Simulation summary

[r2SCAN+rVV10 with HSE06 band edges] SbAsSe3 (Pnma, No. 62), V_Se center, site 4c at 0.5 0.25 0.12, in the growth that favours it most: formation energy in the +2 charge state with the Fermi level at the valence band maximum = -0.15 eV, formation energy in the +1 charge state with the Fermi level at the valence band maximum = 0.73 eV, formation energy in the 0 charge state with the Fermi level at the valence band maximum = 1.39 eV, formation energy in the -1 charge state with the Fermi level at the valence band maximum = 2.27 eV, formation energy in the -2 charge state with the Fermi level at the valence band maximum = 2.51 eV
[r2SCAN with HSE06 band edges] PtS (P42/mmc), Pr on Pt's site, in the growth that favours it most (remark: further charges may be stable): formation energy in the +1 charge state with the Fermi level at the valence band maximum = 0.67 eV, formation energy in the 0 charge state with the Fermi level at the valence band maximum = 2.30 eV